| compound | symmetry | system | method | remark | result |
|---|---|---|---|---|---|
| orthorhombic AuAl | Pnma | point defect Ag_Au, 12.5% Ag doping | r2SCAN | doubtful: the cells may differ in a second way, such as a distortion that only some of them made, so their differences needn't come from the stated change | lattice constant a 6.398 angstrom; unit-cell edge length b 3.357 angstrom; c-axis lattice parameter 6.384 angstrom; avg. dopant–NN distance (10 neighbors) 2.836 angstrom; atomic volume change ΔΩ/Ω_0 -0.730 % |
| tetragonal ScRu4Sn3 | I4/mmm | point defect As_Sn (site 2 of 2), 1/12 substitution | r2SCAN | - | lattice constant a 4.500 angstrom; c-axis lattice parameter 12.71 angstrom; avg. dopant–NN distance (8 neighbors) 2.651 angstrom; atomic volume change ΔΩ/Ω_0 -0.923 % |
| monoclinic Cu2Ti3O8 | C2/m | - | r2SCAN | not the ground state | lattice constant a 9.657 angstrom; unit-cell edge length b 5.795 angstrom; c-axis lattice parameter 5.113 angstrom |
| rhombohedral Li2TaBiO6 | R3 | point defect Ti_Ta, 1/4 substitution | r2SCAN | - | lattice constant a 5.197 angstrom; c-axis lattice parameter 14.02 angstrom; avg. dopant–NN distance (6 neighbors) 1.978 angstrom; atomic volume change ΔΩ/Ω_0 -0.505 % |